Calculated properties

## Sc3AlIn2N6 in #12
CHGNet 0.3.0+D3(BJ) (machine-learned potential) results
volume: 11.1 Å³/atom